Computed values

Ba3Sc4O9 (R-3) by HSE -> energy of formation -3.35 eV per atom